Ru2CoPdSi8 (P2/m)
functional: LDA
avg. NN distance at the Pd site (8 neighbors): 2.490 angstrom

Au3PdSn4 (P2/m)
functional: GGA-PBE
avg. NN distance at the Pd site (8 neighbors): 2.816 angstrom

AuPd3Sn4 (C2/m)
functional: GGA-PBEsol
avg. NN distance at the Pd site (8 neighbors): 2.741 angstrom